First-principles data

At the r²SCAN level, TiVN2 (Pmm2) (+2% biaxial strain in the (010) plane) shows a DOS within ~0.2 eV of E_F of 0.776 states/eV per atom, a Fermi-surface average of v_F of 2.074 10⁵ m/s, a ΔE vs. the undeformed cell of 15.53 meV atom⁻¹ and a mean in-plane stress σ_∥ (positive = tensile) of 13.65 GPa.
At the rev-vdW-DF2 level, WBiI (P-6m2, no. 187) shows a DOS within ~0.2 eV of E_F of 0.976 states/eV per atom.
According to GGA-PBEsol, SrCu2N2 (P2/m) (+1.5% biaxial strain in the (010) plane) has a DOS within ~0.2 eV of E_F of 0.682 states/eV per atom, a ΔE vs. the undeformed cell of 3.345 meV atom⁻¹ and a mean in-plane stress σ_∥ (positive = tensile) of 2.695 GPa.
According to r²SCAN, Pt2CuAl (P4/mmm) (+1% biaxial strain in the (100) plane) has a DOS within ~0.2 eV of E_F of 0.203 states/eV per atom and a Fermi-surface average of v_F of 6.089 10⁵ m/s.
At the r²SCAN level, α-Hf shows a DOS within ~0.2 eV of E_F of 0.676 states/eV per atom and a Fermi-surface average of v_F of 4.246 10⁵ m/s.
According to GGA-PBE, Ti5C2N3 (C2/m) (+1.5% biaxial strain in the (001) plane) has a DOS within ~0.2 eV of E_F of 0.362 states/eV per atom, a ΔE vs. the undeformed cell of 8.187 meV atom⁻¹ and a mean in-plane stress σ_∥ (positive = tensile) of 8.567 GPa.
At the DFT-LDA level, Ta3Ag3Sn2 (P4mm, no. 99) (in the Zr3Ag3Sn2 lattice) shows a DOS within ~0.2 eV of E_F of 0.899 states/eV per atom.
According to DFT-LDA, PtHgIn (P3m1, no. 156) (-3.6% equibiaxial strain in (0001)) has a DOS within ~0.2 eV of E_F of 0.416 states/eV per atom.
At the vdW-DF level, ZrPdSe4 (P2/m) shows a DOS within ~0.2 eV of E_F of 0.264 states/eV per atom.
At the GGA-PBE level, AlCu (P4/mmm, no. 123) shows a DOS within ~0.2 eV of E_F of 0.318 states/eV per atom, a Fermi-surface average of v_F of 9.228 10⁵ m/s, a ħω_p (directional average) of 8.222 eV, a bare in-plane plasma frequency ω_p,ab of 7.648 eV, a c-axis Drude plasma frequency of 9.265 eV and a directionally averaged resistivity–mean free path product of 7.939 10⁻¹⁶ Ω m².
According to RPBE+SOC, ZnAg3 (Cmmm, no. 65) has a DOS within ~0.2 eV of E_F of 0.230 states/eV per atom and a Fermi-surface average of v_F of 11.47 10⁵ m/s.
At the PBE+D3 level, Na6CSe (Pmmm) shows a DOS within ~0.2 eV of E_F of 0.297 states/eV per atom.
At the rSCAN level, TiNbO4 (Cmmm) shows a DOS within ~0.2 eV of E_F of 0.554 states/eV per atom.
According to GGA-PBEsol, LiZnSn2 (P-3m1) has a DOS within ~0.2 eV of E_F of 0.353 states/eV per atom and a Fermi-surface average of v_F of 8.825 10⁵ m/s.
According to rev-vdW-DF2, NbMoS3Se (P3m1, no. 156) has a DOS within ~0.2 eV of E_F of 0.466 states/eV per atom.
At the optB88-vdW level, CoAuAg2 (Pmm2, no. 25) (in the IrAuAg2 lattice) shows a DOS within ~0.2 eV of E_F of 1.101 states/eV per atom, a spin polarization ratio near the Fermi energy of -75.69 % and a maximum local spin moment of 1.802 Bohr magnetons.